Computed values

[LDA] BaSrAu2Sn (C2) (remark: doubtful: it includes the strain energy of another functional's geometry): formation energy referenced to the Immm phases of Ba2Au2Sn and Sr2Au2Sn = 9.979 meV atom⁻¹